First-principles data

r2SCAN meta-GGA gives V_O near the a-HfO2/a-InGaZn4O7 interface (0.9 Å into the amorphous InGaZn4O7 from interface 2, total charge +2, reaction: H in the O vacancy + H on a nearby anion → the vacancy + H2) (remark: one path at one site in one model; the H2 is bound to the site; an end point may not be fully relaxed; the end is hardly a minimum; the path dips below its start; not checked against measurements) an energy change of the reaction (products minus reactants) of 2.15 eV. HISS gives a single oxygen vacancy near the interface between (100)-oriented orthorhombic Hf0.5Zr0.5O2 and the amorphous SiO2 beneath it (0.3 Å into the orthorhombic Hf0.5Zr0.5O2 from interface 1, total charge +2, reaction: H in the O vacancy + H on a nearby anion → the vacancy + H2) (remark: one path at one site in one model; an end point may not be fully relaxed; the path dips below its end; not checked against measurements) an energy change of the reaction (products minus reactants) of -0.34 eV. r2SCAN+rVV10 predicts that an O dangling bond (backed by one Si) near the interface of SiO2 on Si0.75Ge0.25(001) strained to Si (5.3 Å into the amorphous SiO2 from interface 1, total charge 0, reaction: O-H + H′2 → O-H′ + HH′) (remark: one path at one site in one model; the reactants have a lower arrangement; the products have a lower arrangement; the same calculation in HSE06 missed its lab check) has an energy change of the reaction (products minus reactants) of -0.07 eV. r2SCAN+rVV10 gives a silicon dangling bond back-bonded to three carbon atoms near the interface of SiO2 with the (1-100) face of 4H-SiC (0.3 Å into the 4H-SiC from interface 2, total charge 0, reaction: Si• + H2 → Si-H + H) (remark: one path at one site in one model; the end was held apart, and is no minimum; the same calculation in HSE06 missed its lab check) an energy change of the reaction (products minus reactants) of 0.74 eV. HSE06 hybrid DFT gives oxygen vacancy (V_O) close to the interface between amorphous SiO2 and amorphous InGaZnO4 (model 2) (1.8 Å into the amorphous SiO2 from interface 1, total charge 0, reaction: Si-Si + NH3 → Si-NH2 + H-Si) (remark: one path at one site in one model; may include a change elsewhere in the stack; not checked against measurements) an energy change of the reaction (products minus reactants) of -2.11 eV. HSE06 hybrid DFT gives a N3≡Ga• dangling bond near the SiO2/GaN polar-face interfaces (0.7 Å into the GaN from interface 1, the Ga face, (0001), of GaN against SiO2, total charge 0, reaction: Ga-H + HF → Ga-F + H2) (remark: one path at one site in one model; the H2 is bound to the site; an end point may not be fully relaxed; the path dips below its end; not checked against measurements) an energy change of the reaction (products minus reactants) of -0.57 eV. r2SCAN+rVV10 gives regular gallium-oxygen bond near the interface of amorphous HfO2 on amorphous InGa3Zn2O8 (2.2 Å into the amorphous InGa3Zn2O8 from interface 1, total charge 0, reaction: Ga-O + HF → Ga-F + H-O) (remark: one path at one site in one model; the bonds that change differ from those named; an end point may not be fully relaxed; the path dips below its start; the path dips below its end; the products have a lower arrangement; not checked against measurements) an energy change of the reaction (products minus reactants) of 0.21 eV. r2SCAN meta-GGA gives V_O near the a-HfO2/a-In3GaZn2O8 interface (2.8 Å into the amorphous In3GaZn2O8 from interface 2, total charge +1, reaction: H in the O vacancy → the vacancy + H on a nearby anion) (remark: one path at one site in one model; the reactants have a lower arrangement; the products have a lower arrangement; not checked against measurements) an energy change of the reaction (products minus reactants) of 0.31 eV. HSE06 hybrid DFT predicts that a threefold-coordinated Si atom with one dangling bond and three Si neighbours, near the interface between Al2O3 and Si(001) (0.5 Å into the Si from interface 2, the lower (001) face of Si against Al2O3, total charge 0, reaction: Si• + HF → Si-F + H) (remark: one path at one site in one model; the released atom ends up bonded, not free; an end point may not be fully relaxed; the path dips below its start; the path dips below its end; the products have a lower arrangement; not checked against measurements) has an energy change of the reaction (products minus reactants) of -0.12 eV. r2SCAN+rVV10 gives a Si dangling bond (backed by three Si) near the interface of HfSiO4 on Si(001) (0.6 Å into the Si from interface 1, the upper (001) face of Si against HfSiO4, total charge 0, reaction: Si• + H2O → Si-OH + H) (remark: one path at one site in one model; the released atom ends up bonded, not free; an end point may not be fully relaxed; the path dips below its start; the path dips below its end; the reactants have a lower arrangement; the products have a lower arrangement; not checked against measurements) an energy change of the reaction (products minus reactants) of 0.11 eV. r2SCAN+rVV10 predicts that a N3≡Si• dangling bond near the Si3N4/GaN polar-face interfaces (5.1 Å into the amorphous Si3N4 from interface 2, the N face, (000-1), of GaN against Si3N4, total charge 0, reaction: Si• + HF → Si-F + H) (remark: one path at one site in one model; the start was held apart, and is no minimum; the path dips below its start; not checked against measurements) has an energy change of the reaction (products minus reactants) of -0.33 eV. r2SCAN meta-GGA predicts that an N dangling bond (backed by two Ga and one Al) near the interface of Si3N4 on the polar faces of Al0.25Ga0.75N (1.0 Å into the Al0.25Ga0.75N from interface 2, the N face, (000-1), of Al0.25Ga0.75N against Si3N4, total charge 0, reaction: N-H + H′2 → N-H′ + HH′) (remark: one path at one site in one model; an end point may not be fully relaxed; the path dips below its end; not checked against measurements) has an energy change of the reaction (products minus reactants) of 0.00 eV. HSE06 hybrid DFT predicts that a Si dangling orbital (•Si≡Ge2O) in the near-interface region of HfO2/SiO2 on (001)-oriented Si0.75Ge0.25 strained to the Si lattice (0.4 Å into the Si0.75Ge0.25 from interface 4, the lower (001) face of Si0.75Ge0.25 against SiO2, total charge 0, reaction: Si-H + H2O → Si-OH + H2) (remark: one path at one site in one model; the molecule starts bonded to another atom; the products have a lower arrangement; not checked against measurements) has an energy change of the reaction (products minus reactants) of 0.99 eV. r2SCAN meta-GGA gives a Si dangling bond with mixed back-bonding (two O, one Si) near SiO2-covered Si(110) (1.4 Å into the amorphous SiO2 from interface 1, total charge 0, reaction: Si• + NH3 → Si-NH2 + H) (remark: one path at one site in one model; the released atom ends up bonded, not free; an end point may not be fully relaxed; the path dips below its end; not checked against measurements) an energy change of the reaction (products minus reactants) of -0.51 eV. r2SCAN+rVV10 predicts that an As dangling bond with one As, one Ga and one In back-bond near the Al2O3/As-terminated In0.5Ga0.5As(001) interface (1.4 Å into the In0.5Ga0.5As from interface 2, the lower As-terminated (001) face of In0.5Ga0.5As against Al2O3, total charge 0, reaction: among the atoms of As• + H2O, a step that breaks O-H and forms As-H) (remark: one path at one site in one model; the reactants have a lower arrangement; not checked against measurements) has an energy change of the reaction (products minus reactants) of -0.10 eV. HSE06 hybrid DFT gives V_O near the a-Al2O3/a-SiO2 interface (6.1 Å into the amorphous SiO2 from interface 1, total charge 0, reaction: among the atoms of Si-Si + H2, a step that breaks H-H and forms Si-H and Si-H) (remark: one path at one site in one model; may include a change elsewhere in the stack; not checked against measurements) an energy change of the reaction (products minus reactants) of -3.00 eV. r2SCAN meta-GGA gives a missing O atom near the interface of noncrystalline SiO2 with the β-Ga2O3(-201) surface (1.0 Å into the β-Ga2O3 from interface 1, total charge 0, reaction: the O vacancy + H2 → 2 H on its cations) (remark: one path at one site in one model; a lower spin state wasn't relaxed; not checked against measurements) an energy change of the reaction (products minus reactants) of -3.52 eV. r2SCAN+rVV10 predicts that regular aluminum-oxygen bond near the interface of amorphous Al2O3 on amorphous InGaZnO4 (0.3 Å into the amorphous InGaZnO4 from interface 1, total charge 0, reaction: among the atoms of Al-O + H2, a step that breaks In-O, Zn-O, Zn-O and H-H and forms Zn-O, Zn-H, Zn-O and O-H) (remark: one path at one site in one model; not checked against measurements) has an energy change of the reaction (products minus reactants) of 0.86 eV. r2SCAN+rVV10 gives Si dangling bond back-bonded to two Si and one O near the HfO2/Si(001) interface (0.4 Å into the Si from interface 1, the upper (001) face of Si against HfO2, total charge 0, reaction: Si• + HF → Si-F + H) (remark: one path at one site in one model; the released atom ends up bonded, not free; an end point may not be fully relaxed; the reactants have a lower arrangement; not checked against measurements) an energy change of the reaction (products minus reactants) of -1.08 eV. HSE06 hybrid DFT predicts that a Si dangling bond (backed by three Si, a model of the Pb1 centre) near the interface of Si4O5N2 on a Si(001) substrate (1.0 Å into the Si from interface 2, total charge 0, reaction: among the atoms of Si-F + H2O, a step that breaks Si-F and Si-O and forms Si-O and Si-F) (remark: one path at one site in one model; not checked against measurements) has an energy change of the reaction (products minus reactants) of 0.85 eV. r2SCAN+rVV10 predicts that a regular Ga-O bond near the interface of amorphous Al2O3 on β-Ga2O3(-201) (1.8 Å into the β-Ga2O3 from interface 1, total charge 0, reaction: Ga-O + H2 → Ga-H + H-O) (remark: one path at one site in one model; an end point may not be fully relaxed; the reactants have a lower arrangement; the products have a lower arrangement; not checked against measurements) has an energy change of the reaction (products minus reactants) of 0.95 eV. HSE06 hybrid DFT predicts that an O vacancy near an interface of the Hf0.5Zr0.5O2/SiO2/Si(001) stack (4.6 Å into the amorphous Hf0.5Zr0.5O2 from interface 2, the first interface of SiO2 with Hf0.5Zr0.5O2, total charge +1, reaction: H in the O vacancy → the vacancy + H on a nearby anion) (remark: one path at one site in one model; an end point may not be fully relaxed; the path dips below its start; the reactants have a lower arrangement; the end differs between HSE06 and r2SCAN; not checked against measurements) has an energy change of the reaction (products minus reactants) of 0.88 eV. RPBE predicts that regular indium-oxygen bond near the interface of amorphous Al2O3 on amorphous InGaZn4O7 (2.0 Å into the amorphous InGaZn4O7 from interface 2, total charge 0, reaction: among the atoms of In-O + HF, a step that breaks In-O, Zn-F, Zn-O, Zn-O, O-H and Al-O and forms In-F, Zn-O, Zn-O, Zn-F, O-Al, Al-O and O-H) (remark: one path at one site in one model; not checked against measurements) has an energy change of the reaction (products minus reactants) of -0.34 eV. HSE06 hybrid DFT predicts that V_O near the m-ZrO2(001)/a-SiO2 interface (0.2 Å into the monoclinic ZrO2 from interface 1, total charge +1, reaction: H in the O vacancy → the vacancy + H on a nearby anion) (remark: one path at one site in one model; not checked against measurements) has an energy change of the reaction (products minus reactants) of 1.79 eV.